Computed values

Formula & Space group & System & Functional & Remark & Result \\
\hline
gaseous BaH2 & - & name: barium dihydride & ωB97M-V//ωB97X-D3(BJ) & not checked against measurements & vertical ionization energy 7.51 eV; adiabatic ionization energy (the cation is rearranged) 5.34 eV; vertical electron affinity 0.42 eV; adiabatic electron affinity 0.50 eV; anion vertical detachment energy 0.52 eV \\
hydroxylated m-ZrO$_2$($\bar{1}$11) slab carrying 4.5 bridging OH per nm² & - & reaction C4H12NOSi* + H2 → C4H13NOSi + H* at a full inhibitor layer of bis(dimethylamino)dimethylsilane (bound by SiMe2(NMe2)2 + H* → SiC4H12N* + C2H7N; 2.3 per nm²), 1.33 nm² slab cell, gas phase at 10 Pa & transition-state theory on optB88-vdW//r2SCAN+rVV10 & r2SCAN+rVV10 missed its lab check on layers' densities and losses; a higher saddle may lie on the way; other bonds change too; with estimated vibrations & log10 of the net rate per site in s⁻¹, ignoring competing reactions (150 °C) -24.8; log10 of the net rate per site in s⁻¹, ignoring competing reactions (250 °C) -18.3; log10 of the net rate per site in s⁻¹, ignoring competing reactions (350 °C) -13.9; log10 of the net rate per site in s⁻¹, ignoring competing reactions (450 °C) -10.8 \\
a-Ga-Zn-O (cation ratio Ga:Zn = 1:2) & - & Zn atom (bonded to 3 O; to 4 O without the defect; 1.63 Å from the defect) at an O vacancy holding one H (charge -1; as H on metal; the missing O was bonded to 4 Zn; nearest metals Zn at 1.6 Å, Zn at 1.8 Å, Zn at 1.9 Å, Zn at 2.1 Å and Zn at 2.9 Å) & r2SCAN meta-GGA & such values missed their lab check; a learned potential made the glass; it may ionize in a larger cell; metals trap two of the electrons, and in HSE06 such forms are almost never as stable as charge +1 & quadrupole coupling C_Q of ⁶⁷Zn -14.1 MHz; field-gradient asymmetry η 0.74 \\
gas-phase dissociative ionization e⁻ + TiEtCl3 → TiEtCl2 + Cl⁺ + 2 e⁻ & - & - & B2GP-PLYP-D3(BJ)//ωB97X-D3(BJ) & not checked against measurements & thermochemical threshold energy at 0 K 17.27 eV \\
4-layer stack of MoSi2N4 in AbBcBbA BcCaCcB CaAbAaC AbBcBbA stacking & - & stacking sequence read from the bottom up, capital letters denote anions & optB86b-vdW & not checked against measurements & valence band maximum relative to the vacuum above -5.114 eV; conduction band minimum relative to the vacuum above -3.790 eV \\
the Σ33 (441)[1-10] symmetric tilt grain boundary in fcc Ir & - & - & r2SCAN meta-GGA & this method missed its lab check; may include another fault beside the boundary & grain boundary energy 1.689 J/m²; excess volume per area 0.33 Å \\
TiSi2 & Cmcm & interstitial F, another low site, F next to 1 Si and 2 Ti, 1.18 Å from the nearest ideal Si site & r2SCAN meta-GGA & - & shortest F-Si distance 1.69 Å; shortest F-Ti distance 2.08 Å \\
unsupported 6-cation-layer HfO$_2$ (100) slab cleaved from the antipolar Pbca phase & - & Miller indices referred to a 10.0 × 5.2 × 5.0 Å cell, NH substituted for O, 2 per 26 Å² surface cell on each side & r2SCAN+rVV10 & not checked against measurements; sensitive to the arrangement of H & magnitude of the difference between its faces' vacuum levels 0.00 eV; change in ionisation energy from the bare film (from the bulk band edge, mean of both faces) -1.64 eV \\